Computed values

HSE06 predicts that the (0 0 1) face of yttrium nickel arsenide YNi₄As₂ (P4₂/mnm) (film thickness 7.5 Å) has an electron work function of 4.36 eV.

WC predicts that the calcium magnesium tungsten oxide CaMgW₂O₈ (I4̄) (remark: doubtful: it includes the strain energy of another functional's geometry) has an enthalpy of mixing ΔH_mix from the I41/a end members CaWO₄ and MgWO₄ of 15.25 meV per atom.

HSE06 gives the point defect Pt_{Pd} (site 2 of 3) in Nb-Pd compound NbPd₅ (C2/m) (x_Pt = 3.33%) an electronic DOS in a window of about ±0.4 eV centered on the Fermi energy of 0.565 states/eV per atom.

MACE-MPA-0 (machine-learned potential) predicts that the (1 1 0) face of calcium palladium arsenide Ca₃Pd₂As₄ (C2/m) (film thickness 8.1 Å) has an E_surf of 0.69 J/m2.